Q: What does WC give for Al$_{4}$Ni$_{3}$(001) surface in C2/m, no. 12 (t$_{film}$ = 9.1 Å) (remark: doubtful: it includes the strain energy of another functional's geometry)?
A: The surface energy γ is 1.6 J/m².

Q: What does PBE+D4 give for the (100) surface of Na2TeO3 in Pma2 (21.2 Å film) (remark: doubtful: it includes the strain energy of another functional's geometry)?
A: The surface energy γ is 0.4 J/m².

Q: What does vdW-DF2 give for a (010) slab of nickel monosilicide (NiSi) in Pmmn, no. 59 (t$_{film}$ = 8.1 Å) (remark: doubtful: it includes the strain energy of another functional's geometry)?
A: The surface energy γ is 1.1 J/m².

Task: estimate the LDA result for ordered NiGe$_{0.5}$Si$_{0.5}$(100) surface in P2$_{1}$, no. 4 (t$_{film}$ = 13.7 Å) (remark: doubtful: it includes the strain energy of another functional's geometry).
Answer: surface energy γ 1.0 J/m²